Computed values

DFT-r2SCAN run on Al4HfC4 (P-3m1) finished: unscreened plasma energy of the conduction electrons = 1.82 eV, minimum unscreened plasma energy over polarizations = 0.39 eV, lowest plasmon frequency = 20.21 eV, αs (opaque sample) = 71 %, visible light transmission (VLT) through a 10 nm film = 50 %, hyperbolic bandwidth = 0.33 eV
r2SCAN+rVV10 run on KCsGeSe2S (C2/m) finished: dNN(Ge–S) = 2.16 Å, dNN(Ge–Se) = 2.29 Å, dNN(K–S) = 3.16 Å, dNN(Cs–S) = 3.49 Å